Simulation summary

the reaction Ru(PhEt)(chd)* → Ru(PhEt)* + chd* on Ru(0001) precovered with 5.0 H per nm² (1.59 nm² cell, PhEt: ethylbenzene, chd: 1,3-cyclohexadiene) was studied in harmonic transition-state theory on optB88-vdW//rev-vdW-DF2 (remark: the same calculation in rev-vdW-DF2 missed its lab check on clean surfaces' barriers; the search may have missed a lower arrangement of the layer; no saddle, and the path may rise further; may be too fast, as any rise to the separated fragments isn't counted), where its log10(k1/s⁻¹), forward step, T = 200 °C equals -18.2, its log10(k1/s⁻¹), forward step, T = 300 °C equals -12.9, its log10(k1/s⁻¹), forward step, T = 400 °C equals -9.1 and its log10 of the probability of reaction per impinging gas molecule at 300 °C, provided the layer does not block it equals -15.1.
An O atom (neighbours Ga at 1.89 Å (which has 4 O), Ga at 1.90 Å (4 O), In at 2.28 Å (6 O)) in InGaZnO4 with an amorphous structure (defect-free, quenched sample 5) was studied in r²SCAN ΔSCF (remark: not checked against measurements; a learned potential made the glass), where its EB(O 1s) − ⟨EB(O 1s, defect-free film)⟩ equals 0.20 eV.
one cesium atom on a suspended hexagonal BN single layer with a four-atom nanopore centred on a missing B site, its three neighbours also missing (where it lands) was studied in r²SCAN+rVV10 (remark: this method missed its lab check), where its perpendicular distance from the mid-plane of the sheet equals 2.43 Å.
Within r²SCAN-D4/SMD//B3LYP-D4 with no outer waters, the aqueous conversion of [Cu(C5H7NO4)(H2O)3] (square pyramidal, doublet, ligand bound by 1 amine N and 1 carboxyl O) to [Cu(C5H7NO4)(H2O)] (square planar, doublet, ligand bound by 1 amine N and 2 carboxyl O) (balanced by liquid water; ligand, in any protonation state: L-glutamate) (remark: not checked against measurements) is found to have a standard Gibbs energy change (ΔG°, 25 °C) of 7.5 kJ mol⁻¹.
The hop of a single Nb impurity into an adjacent Rh vacancy in Rh (Fm-3m, No. 225) (2.69 Å jump with fractional vector 0, 0.5, 0.5) was studied in PBEsol + a wind-force scattering model (remark: the same calculation in r2SCAN missed its lab check; its sign is often wrong in transition metals), where its K (= Z*w·ρ, j ∥ jump direction, negative along the electron flow) equals 105 uOhm cm.
An O atom (bonded to 3 Ga; 3.38 Å from the defect) at interstitial H (charge +1; as a hydroxyl; nearest metals In at 2.4 Å, Ga at 2.6 Å, In at 2.7 Å, In at 2.9 Å and Ga at 3.2 Å) in amorphous InGaO_x (In/Ga = 3/1) was studied in HSE06 on r²SCAN geometries (remark: such values missed their lab check; a learned potential made the glass), where its electric quadrupole coupling constant C_Q of the O-17 nucleus equals 3.44 MHz.
Within r²SCAN+rVV10, aminated m-HfO2(001) (initially 3.8 μ-NH2 nm⁻² and 3.8 μ-OH nm⁻²) at an adsorbed HF coverage of 3.8 nm⁻² (1.05 nm² cell) (remark: a rebuilt layer, which a real surface needn't reach; from a provisional projection; the starting surface has a lower form) is found to have a mean ICOHP of the intact back bonds to N, O before the modification (surface Hf bonded to 1 F of the added atoms) of -4.70 eV and a mean ICOHP of the intact back bonds to N, O after the modification (surface Hf bonded to 1 F of the added atoms) of -4.59 eV.
The etch step (*O)2SiF2 + PF5(g) → (*O)SiF3 + *OPF4 (PF5 breaking the Si-O back bond; once the site has reacted with 1 HF) on noncrystalline SiO2 surface with 4.1 OH per 100 Å² (at the Si that starts bonded to F at 1.57, F at 1.58, O at 1.59 and O at 1.61 Å, whose 1.59 Å bond breaks, 1.45 nm² cell) was studied in transition-state theory on HSE06-D3(BJ)//r²SCAN+rVV10 (remark: r2SCAN+rVV10 missed its lab check on barriers; one patch of a glass that a learned potential made; one site of one small amorphous model; the surface is metastable, as it has a lower form), where its log10 reaction rate (s⁻¹ per free site, from gas, 1 Torr, 25 °C) equals -16.5, its log10 reaction rate (s⁻¹ per free site, from gas, 1 Torr, 250 °C) equals -9.5, its log10 reaction rate (s⁻¹ per free site, from gas, 1 Torr, 600 °C) equals -5.6, its log10 k (k in s⁻¹, reaction from the adsorbed state, 25 °C) equals -13.3, its log10 k (k in s⁻¹, reaction from the adsorbed state, 250 °C) equals -3.0 and its log10 k (k in s⁻¹, reaction from the adsorbed state, 600 °C) equals 2.5.
The reaction [C2H3O2]* + Hf(NMe2)4 → NMe2* + [C2H3O2]Hf(NMe2)3* (Hf(NMe2)4 = tetrakis(dimethylamido)hafnium) at a full inhibitor layer of acetic acid (bound by AcOH → C2H3O2* + ½ H2; 6.8 per nm²), less one molecule per cell, on clean Co(0001) (1.47 nm² cell, gas at 10 Pa) was studied in transition-state theory on optB88-vdW//r²SCAN+rVV10 (remark: not checked against measurements; an upper limit; from a constrained structure, not a true saddle; the true top may be higher; with estimated vibrations), where its log10 of the first-order rate constant for reaction of the adsorbed species, in s⁻¹, at 250 °C equals -9.3.
An oxygen monovacancy in α-Al2O3 (charge +1, spin 1/2, about C2 symmetry, nucleus: Al with 5 O at 1.79 to 1.96 Å, 2.94 Å from the atom with the most spin, mean of 2 alike) was studied in DD-PBE0 on HSE06 geometries (remark: the isotropic part lacks core polarization), where its ²⁷Al isotropic hyperfine coupling constant equals 28.7 MHz and its axial hyperfine coupling constant b of ²⁷Al with A∥ = a + 2b equals 5.79 MHz.
a single N-for-O substitution in an amorphous oxide with cation composition In:Ga:Zn = 3:1:1 (charge 0, with N bonded to Zn at 1.91 Å, In at 2.04 Å, In at 2.05 Å) was studied in r2SCAN (remark: a learned potential made the glass), where its net atomic charge of that N from Bader analysis equals -1.10 e.
TiI4 adsorbed on bare C54-TiSi2(001) (coverage 0.64 per nm², intact) was studied in rev-vdW-DF2 (remark: partly dissociated, with a bond stretched by over 18%; the thin slab distorts; the surface is metastable, as it has a lower form), where its length of the shortest adsorbate-to-surface Ti-Si bond equals 2.50 Å.